Computed values

We ran the study of a defect (r2SCAN, against HSE06's band edges) on Sn on Ga's site in AgZn3GaS5 [P1] and found that its defect formation energy at mid-gap under the most favorable growth conditions is 0.52 eV.